Calculated properties

crystal & case & functional & remark & bond dissociation enthalpy at 298 K [kJ mol⁻¹] \\
\hline
gas-phase reaction Cu(tfac) → Cu + tfac & tfac: trifluoroacetylacetonato & CCSD(T)//PBE0-D3(BJ) & not checked against measurements; the program warned about an electronic state & 366.4 \\